- ZrO$_2$ (100) (P4$_2$/nmc)/HfSe$_3$ (001) (P2$_1$/m), coincidence cell 2: r²SCAN+rVV10 work of separation 0.563 J/m², shortest distance across 3.00 Å, interface dipole 0.723 eV
- LiCl (100) (Fm$\bar{3}$m)/MgGeP$_2$ (001) (I$\bar{4}$2d): r²SCAN+rVV10 work of separation 0.370 J/m², shortest distance across 2.45 Å, interface dipole -0.908 eV
- IrO$_2$ (110) (P4$_2$/mnm)/NdSb (100) (Fm$\bar{3}$m): r²SCAN+rVV10 work of separation 2.40 J/m², shortest distance across 2.27 Å, contact potential 2.09 eV
- Cr (110) coating on Sn-terminated Ti$_2$SnC (0001): r²SCAN+rVV10 work of separation 3.23 J/m², work of adhesion (at most twice the metal's surface energy) 3.23 J/m², contact angle 88.2 degrees, spacing 2.38 Å
- Cd (0001) (P6$_3$/mmc)/BP (110) (F$\bar{4}$3m): r²SCAN+rVV10 (remark: this method failed a lab check: work of separation) work of separation 0.955 J/m²
- LiPb (10$\bar{1}$1) (R$\bar{3}$m)/NaCl (100) (Fm$\bar{3}$m): r²SCAN+rVV10 (remark: this method failed a lab check: work of separation) work of separation 0.271 J/m²
- P4/nmm HfSiS(001) on I-4 ZnGa2S4(100): r²SCAN+rVV10 (remark: this method failed a lab check: work of separation) work of separation 0.181 J/m²
- RuO$_2$ (100) (P4$_2$/mnm)/BaPd (010) (Cmcm), coincidence cell 2: r²SCAN+rVV10 work of separation 2.21 J/m², shortest distance across 2.19 Å, contact potential 3.59 eV